Computed values

## TiWTa2C2 (space group Pm)
r²SCAN results
mean bond length between the Ti site and its 3 nearest neighbours: 2.133 Å